Calculated properties

formula	space group	case	theory	remark	result
Rh(cyclo[CCHCHCHCH])(C2H4)2 adsorbed on Rh(211)	-	-	RPBE//rev-vdW-DF2	the same calculation in rev-vdW-DF2 missed its lab check	formation energy (against Rh(s), CH4(g) and H2(g)) 10.09 eV
cubic Al$_3$Sc	Pm-3m	neutral Al vacancy, chemical potentials bounded by the elemental phases or spontaneous vacancy formation, competing compounds not considered	PBEsol on r2SCAN geometries	not checked against measurements	formation energy (Al-rich) 1.57 eV; formation energy (Sc-rich) 0.94 eV
oxygen adatom on N(CH$_3$)$_2$-precovered molybdenum (110) (2.7 × 10¹⁴ N(CH$_3$)$_2$ per cm²)	-	periodic surface cell of 1.12 square nanometres	r2SCAN+rVV10//rev-vdW-DF2	the same calculation in rev-vdW-DF2 missed its lab check on clean surfaces	formation energy (against H2O(g) and H2(g)) -1.96 eV; change in adsorption energy from the clean surface (positive if weaker) -0.05 eV
Ru(cyclo[CCHCHCHCHCH]) adsorbed on Ru(0001)	-	-	r2SCAN+rVV10//rev-vdW-DF2	the same calculation in rev-vdW-DF2 missed its lab check	formation energy (against Ru(s), CH4(g) and H2(g)) 6.70 eV